Simulation summary

Crystal & Symmetry & Case & Method & Remark & Result \\
\hline
Ti$_3$SiC$_2$ & No. 194 & vacancy-mediated migration of Hf, substituting for Si, as a complex with a vacant Si site & PBEsol on r2SCAN geometries & not checked against measurements; activation energies built on it missed their lab check & migration barrier (within the (001) plane) 1.00 eV; top of the highest hop in which the guest moves (above the lowest guest-vacancy pair) 1.00 eV \\
NbAl3 & I4/mmm & Sb migration by the vacancy mechanism, on Al's site, paired with a vacancy of Al & optB86b-vdW on r2SCAN geometries & not checked against measurements; activation energies built on it missed their lab check & migration barrier (within the (001) plane) 1.01 eV; upper bound on the migration barrier (in all three dimensions) 1.90 eV; top of the highest hop in which the guest moves (above the lowest guest-vacancy pair) 1.01 eV \\
diffusion of the pair of substitutional As and a vacancy on Si sites along the Σ3 (111)[1-10] symmetric tilt grain boundary in diamond-cubic Si & - & q = 0 & DD-PBE0 & not checked against measurements & migration barrier (along [1-10]) 1.07 eV; migration barrier (along [11-2]) 1.07 eV; migration barrier in the easiest direction minus the bulk's -0.04 eV; migration barrier in the easiest direction minus the bulk's, plus the segregation energy -0.16 eV \\
α-quartz GeO$_2$ & No. 152 & Al diffusing interstitially, path: the lowest for long-range travel along one line, charge +3 & DFT-PBEsol & not checked against measurements & migration barrier 0.39 eV \\